Simulation summary

NaAl2BiO6 (R3) / PBEsol (remark: doubtful) / static k value: 13
Sr2HgO3 (I4/mmm) / PBEsol (remark: doubtful) / static k value: 41
ScAlO3 (P21/m) / r²SCAN+D3(BJ)-ATM / static k value: 10
MgS (F-43m) / PBEsol+D4 / static k value: 7; vs experiment: MgS (rock salt, Fm-3m): static permittivity 11
LiCuGa2Se3S (Cm) / PBEsol (remark: doubtful) / static k value: 11
LiInO2 (R-3m) / PBEsol / static k value: 27
Na3AlAsP (C2/m) / r²SCAN+D3(BJ)-ATM / static k value: 14
NaLuO2 (P63/mmc), uniaxially strained by -1% along [1-100] / r2SCAN / static k value: 14